α-Al2O3 [R-3c], C on O's site next to Hf on Al's site, charge 0, spin 1/2, about C1 symmetry, nucleus: Hf with 5 O at 1.99 to 2.15 Å and 1 C at 2.05 Å, part of the defect, 2.05 Å from the atom with the most spin by hybrid DFT (HSE06) -> Voronoi atomic spin population ρ 0.070 electrons, s-projected spin magnetization within the atom's PAW sphere 0.005 electrons, l = 1 component of the spin population in the atom's PAW sphere 0.011 electrons, d-projected spin magnetization within the atom's PAW sphere 0.054 electrons
bare (111)-oriented Cu, band of the symmetric Cu-C stretch of C bonded to three Cu and O (mixed with the motion of the slab's own bonds; skeletal bend at Cu bonded to C and 9 Cu; one mode per cell) at the reacting site after the step Mo(CO)6 → Mo(CO)5* + CO*, 0.9 nm² cell by rev-vdW-DF2 (remark: such values missed their lab check in r2SCAN+rVV10; the product may have lower forms) -> ν̃_harm 322 cm^-1
InGaZnO4 [P2/m], substitutional Si impurity at the Ga site adjacent to a vacant Ga site, with its cations ordered, net spin 1 μB at charge -1 and 0 μB at charge -2, in a metastable form at charge -1 by HISS + one-dimensional multiphonon theory with HSE06 coupling (remark: one charge is never the lowest (negative U); such values missed their lab check badly, and real capture can be far faster) -> electron capture cross section by direct multiphonon emission at room temperature for the defect in charge state -1 2.4e-18 cm²
zinc blende GaP, substitutional Ir impurity at the Ga site, in its lowest form at each charge by DD-r2SCAN (remark: the spin is unsure; not checked against measurements) -> (+1/0) donor level above the valence band 0.72 eV, linear pressure coefficient of ε(+1/0) − E_VBM -14 meV/GPa, pressure coefficient of E_C − ε(+1/0) -4 meV/GPa
the reaction ZrBr4* + AlH3* → AlH3Br* + ZrBr3* on Al-terminated D023-ZrAl3(110) by rev-vdW-DF2 (remark: the barrier may be too low, as DFT didn't follow the whole path; a much lower path may exist) -> zirconium-bromine distance in the activated complex (bond being broken) 3.03 Å, length of the forming Br-Al bond in the transition state 2.57 Å, imaginary frequency of the transition state (magnitude, rigid slab) 9 cm^-1, transition-state net Bader charge of the adsorbate -1.91 e, ΔE_ZPE‡ for the forward reaction -0.02 eV
Cu2Al3 [P-3m1], free-standing 0.41 nm thick (11-20) film, 2 atomic layers by PBEsol on rescaled r2SCAN geometries -> electronic density of states at the Fermi energy, N(E_F) 0.325 states/(eV atom)
reaction COH* → OH* + C* on Al/Cu-terminated η2-CuAl(001) (axes b < c < a) by rev-vdW-DF2 (remark: this method missed its lab check) -> barrier height from the adsorbed reactant to the transition state 0.11 eV
4H-SiC, substitutional Ti impurity at the Si site adjacent to N at an interstitial site, 4H polytype, charge 0, spin 1/2, on the quasi-cubic site of Si, about Cs symmetry, nucleus: Si with 4 C at 1.85 to 1.90 Å, 4.14 Å from the atom with the most spin, mean of 2 alike by PBEsol on HSE06 geometries -> Voronoi atomic spin population ρ 0.008 electrons
α-cristobalite SiO2(101) surface with 2.4 OSi(CH3)3 and 2.4 OH groups per nm², O atom (in a molecule with no bond to the surface; bonded to H and C; donating an H bond to O) of intact adsorbed CF3COOH, coverage 0.61 per nm² by r2SCAN ΔSCF on r2SCAN+rVV10 geometries (remark: its lab check passed, but had no case like this; one of several forms of this termination; at best metastable, as a reacted form is lower) -> O 1s BE (vs. E_vac of the adsorbate-free surface, one-point calibration to experiment) 539.28 eV, O 1s BE shift from the substrate signal 2.01 eV, initial-state component of the O 1s binding energy shift with respect to the substrate line 1.73 eV, O 1s core-level shift from the substrate line (final-state part only) 0.28 eV
F-terminated m-HfO2(-111) (18.3 F nm⁻²), surface Hf atom (bonded to 3 O, 4 F and H; 2.2 Å below the adsorbate-free surface's top heavy atom) beside intact adsorbed trisilylamine, coverage 0.76 per nm² by PBEsol ΔSCF on r2SCAN+rVV10 geometries (remark: its lab check passed, but had no case like this; the surface is metastable, as it has a lower form; its calibration, in a metal, may not carry over; a bond of the surface opens; less sure, as electrons probably drifted into a level that the hole pulls down; less sure for a transition metal in a compound) -> Hf 4f7/2 BE (vs. E_vac of the adsorbate-free surface, one-point calibration to experiment) 24.04 eV
surface reaction H2O2_ads → OOH_ads + H_ads on Ir(111) with 2.9 × 10¹⁴ cm⁻² of preadsorbed PF3, 1.03 nm² cell by harmonic transition-state theory on rev-vdW-DF2 (remark: this method missed its lab check on clean surfaces' barriers; may be too fast, as any rise to the separated fragments isn't counted; a reactant or product has no intact minimum; further bonds break past the saddle) -> log10 of the rate constant of the forward reaction in s⁻¹ at 200 °C 7.5, log10 of the rate constant of the forward reaction in s⁻¹ at 300 °C 8.4, log10 of the rate constant of the forward reaction in s⁻¹ at 400 °C 9.0
interstitial H near the Si(001)/HfSiO4 interface, 4.1 Å into the amorphous HfSiO4 from interface 2, the lower (001) face of Si against HfSiO4, bonded to 1 O at charge +1, bonded to 1 Hf + 1 Si at charge -1 by TASK (remark: one site in one model; shallow levels aren't counted; includes a wider rearrangement of the stack) -> thermodynamically stable charge state with the Fermi level at the Si valence band maximum 1 e, stable charge q with the Fermi energy at the bottom of the Si conduction band -1 e
Al(111) (clean surface), ordered monolayer of the carboxylic acid C19H38O2 (R-COOH → RCOO* + ½ H2, R = octadecyl), 3.63 molecules per nm², 1 per cell by rev-vdW-DF2 (remark: this kind of calculation missed its lab check; such changes were mostly too negative; a thicker slab binds a little more weakly) -> work function change upon coating -1.68 eV
non-crystalline LaAlO3, reaction Al-O + CH3OH → Al-OCH3 + H-O of one molecule with one Al-O bond, at one 1.72 Å bond picked as typical, with the attacked Al bonded to 4 O, and the leaving O to 1 Al and 2 La at angles of 127° and 127° to the bond by PBE0-D3(BJ) on r2SCAN+rVV10 geometries (remark: a learned potential made the glass; the molecule splits at another bond first; the attacked bond doesn't fully break) -> theoretical supercell band gap at Γ in the product state 6.05 eV
proton-transfer transition state of the gas-phase ligand exchange IrCl3 + (CH3)3CNH2 → Ir((CH3)3CNH)Cl2 + HCl, singlet path by ωB97X-D3(BJ) -> r(Ir–Cl) for the bond being broken 2.43 Å, Mayer bond order of the breaking Ir–Cl bond 0.43, r(H–N) for the bond being broken 1.99 Å, Mayer bond order of the breaking H–N bond 0.08, r(Ir–N) for the bond being formed 1.95 Å, Mayer bond order of the incipient Ir···N bond 1.00
amorphous 2:1:3 indium-gallium-zinc oxide, Zn atom (bonded to 4 O; 3.19 Å from the defect) at interstitial H (charge -1; as a hydroxyl; nearest metals Ga at 2.3 Å, In at 2.7 Å, Zn at 2.7 Å, In at 2.9 Å and In at 3.0 Å) by DFT (r2SCAN) (remark: such values missed their lab check; a learned potential made the glass; the structure isn't a minimum in HSE06; it may ionize in a larger cell; metals trap two of the electrons, and in HSE06 such forms are almost never as stable as charge +1) -> electric quadrupole interaction constant C_Q(⁶⁷Zn) 22.6 MHz, asymmetry η_Q of the quadrupole coupling tensor 0.74
bare p(2×2)-reconstructed Si0.5Ge0.5(100) surface with buckled dimers, one impact of a neutral 5 eV H atom, incident along the normal, on a line that passes 0.80 Å from Ge at the top and 1.81 Å from Ge 1.5 Å below the top, slab at 0 K, at the moment of the greatest force on the projectile by DFT (r2SCAN) (remark: not checked against measurements; one trajectory, not a mean) -> system potential energy measured from that of the unperturbed target and the free projectile 2.45 eV
ordered Hf0.5Zr0.5O2 [Pc], substitutional La impurity at the Zr site adjacent to a substitutional W impurity at the Hf site, polar orthorhombic phase, Hf and Zr in alternate (001) planes, charge +1 by DFT (r2SCAN) -> O QTAIM charge (single atom, 3.7 Å from the defect centre, higher-valued of 2 site types there) -1.23 e, net Bader charge of one oxygen atom located 3.9 Å from the centre of the defect -1.32 e, net Bader charge of one oxygen atom located 4.2 Å from the centre of the defect -1.33 e
bare, unpassivated (001) surface of the monoclinic polymorph of ZrO2, O atom (in C5H7O2; bonded to C, and to Zr of the surface; accepting an H bond from O) of reacted acetylacetone (enol) (split into C5H7O2 (on Zr) and H (on O)), coverage 0.93 per nm² by r2SCAN ΔSCF on r2SCAN+rVV10 geometries (remark: its lab check passed, but had no case like this; the surface is metastable, as it has a lower form; other products may be lower) -> O 1s BE (vs. E_vac of the adsorbate-free surface, one-point calibration to experiment) 537.76 eV, O 1s BE shift from the substrate signal 2.08 eV, initial-state component of the O 1s binding energy shift with respect to the substrate line 1.23 eV, O 1s core-level shift from the substrate line (final-state part only) 0.85 eV
MgF2(110) facet, reaction Mg* + 2 F* + 2 NH3(g) → Mg vacancy + Mg(NH2)2(g) + 2 HF(g) at a top Mg atom (originally bonded to 5 F), 1.58 nm² cell by r2SCAN+rVV10 (remark: this method missed its lab check on which materials etch) -> ΔE_rxn per atom removed (overall reaction) 8.88 eV
tetragonal SrTiO3, substitutional Tc impurity at the Ti site, charge 0, spin 3/2, about C1 symmetry, nucleus: O with 1 Tc at 1.97 Å, 1 Ti at 1.99 Å and 3 Sr at 2.65 to 2.77 Å, 1.97 Å from the atom with the most spin by DD-PBE0 on HSE06 geometries (remark: some of the distortion may be the host's own) -> isotropic ¹⁷O HFCC -0.39 MHz, A_dip(¹⁷O) (A∥ = A_iso + 2A_dip) 3.01 MHz, ¹⁷O quadrupole coupling constant -2.94 MHz, Voronoi atomic spin population ρ 0.114 electrons
hexagonal La2O3(0001) dosed from the pristine state to 5.8 adsorbed HBr per nm², 1.20 nm² cell by r2SCAN+rVV10 (remark: a rebuilt layer, which a real surface needn't reach) -> ⟨q_Bader⟩ before modification, surface La sites taking up 2 added Br 2.09 e, mean net atomic charge (Bader) after modification, surface La with 2 added Br neighbours 2.10 e, d_bb(La–O), mean over intact back bonds, before modification, surface La bonded to 2 added Br 2.516 Å, mean interatomic distance along intact La–O back bonds in the modified surface, for surface La binding 2 added Br 2.551 Å
Mg and Sn co-doped wurtzite GaN (12.5% and 12.5% of cation sites, respectively), stress-free, one quasi-random Ga36Mg6Sn6N48 cell, uniform polarization reversal through the layered hexagonal structure by HSE06 on r2SCAN+rVV10 geometries -> theoretical bandgap energy (at the transition state) 1.91 eV
O(2×1)/Mo(110) with threefold-hollow adsorption at θ_O = 0.5, C atom (bonded to 3 H and C; C-C 1.51 Å) of intact adsorbed Hf(NEtMe)4, coverage 0.55 per nm² by PBEsol ΔSCF on r2SCAN+rVV10 geometries (remark: not checked against measurements; at best metastable, as a reacted form is lower) -> core-level C 1s binding-energy shift (relative to C bonded to 3 H and C in gaseous Hf(NEtMe)4, after adding the adsorbate-free surface's work function) -0.79 eV
V_O near the SiO2/relaxed Si0.5Ge0.5(001) interface, 0.0 Å into the amorphous SiO2 from interface 1, at a site bonded to 2 Si by HISS (remark: one site in one model; shallow levels aren't counted) -> charge state stable throughout the band gap of Si0.5Ge0.5 0.00 e
oxidative attack of H2O2 on the Si–Ge bond of the SiH2(GeH3)–GeH3 cluster model of SiGe in water, 6 further explicit waters, etchant at 1 mol/L, multistep oxidation by ωB97M-V/SMD//B3LYP-D4 (remark: this method missed its lab check; ωB97M-V's barriers for Ge and SiGe are far above those from measured etch rates) -> effective activation Gibbs energy at 25 °C (maximum rise above the lowest preceding minimum, reactants included) 124.8 kJ mol⁻¹, log10 of the reaction rate per bond in 1/s from the Eyring equation at 25 °C with 1 M etchant -9.1, log_10 of the per-bond second-order Eyring rate constant (M⁻¹ s⁻¹) at 25 °C in the dilute limit -9.1
C [Fd-3m], Ag on C's site, charge +1, spin 1, about C3v symmetry, nucleus: C with 4 C at 1.52 to 1.55 Å, 2.27 Å from the atom with the most spin, mean of 6 alike by hybrid DFT (HSE06) -> carbon-13 contact hyperfine coupling 16.7 MHz, anisotropic ¹³C HFC A_aniso (A∥ = A_iso + 2A_aniso) 2.39 MHz, Voronoi atomic spin population ρ 0.036 electrons, s-projected spin magnetization within the atom's PAW sphere 0.005 electrons, l = 1 component of the spin population in the atom's PAW sphere 0.022 electrons
isolated La atom dissolved in bond-switching-generated amorphous SiO2 of standard density, charge +1, mean over cells' lowest sites by DFT (r2SCAN) (remark: the glass is a bond-switching model) -> Bader charge of La 2.15 e, total magnetisation 0.0 μ_B
pristine CoSi2(111) slab with Si-Co-Si trilayer termination after Br adsorption at 16.4 per nm², reaction Br(g) → Br(surface), 1.10 nm² cell by r2SCAN+rVV10 (remark: not checked against measurements; a rebuilt layer, which a real surface needn't reach; r2SCAN+rVV10's magnetism here may be an artefact) -> coverage-averaged reaction energy, 0 → this coverage -2.40 eV
C-type Y2O3, substitutional Hf impurity at the Y site adjacent to a substitutional N impurity at the O site, charge -1, C1 symmetry, local vibrational mode: the only one, mainly a stretch of Hf-N by PBEsol at r2SCAN's lattice (remark: its lab check passed, but had no case like this) -> ν_harm 695 cm^-1
beta-Si3N4, substitutional Hf impurity at the Si site adjacent to a vacant N site, on the N site with 3 Si neighbours at a mean 1.73 Å, net spin 0 μB at charge -1 and 1 μB at charge -2, in a metastable form at charge -2 by HISS (remark: such barriers missed their lab check, and real ones can be far lower) -> classical electron capture barrier at charge -1 from the configuration coordinate diagram 0.04 eV, electron capture barrier from Marcus theory (initial charge state -1) 0.04 eV
Ti2CN [I41/amd], Ti-vacancy-assisted migration of Ti-site Na, an ordered alloy by PBEsol on r2SCAN geometries (remark: not checked against measurements; activation energies built on it missed their lab check) -> migration barrier in all three dimensions 4.30 eV, E_saddle,max (solute hops) − E_min (solute–vacancy pair) 3.13 eV